DFT results

B3AlN3As (Cm) by hybrid DFT (HSE06) (remark: without LO-TO splitting) => maximum zone-center phonon frequency (no LO-TO splitting) 1010 cm⁻¹
CSi7 (Pmm2) by DFT (r2SCAN) (remark: without LO-TO splitting) => maximum zone-center phonon frequency (no LO-TO splitting) 700 cm⁻¹